compound & space group & functional & remark & result & experiment \\
\hline
trigonal TiSiC2 & P3m1 & GGA-PBEsol & - & calculated largest energy gap near the Fermi level 1.120 eV; calculated energy of the lowest unoccupied state relative to the highest occupied state 1.120 eV & - \\
hexagonal YRe2 & P6_3/mmc & AM05 & doubtful: it includes the strain energy of another functional's geometry & heat of formation -0.15 eV per atom & formation enthalpy = -32.45 kcal/mol, or -0.4691 eV/atom (298 K) \\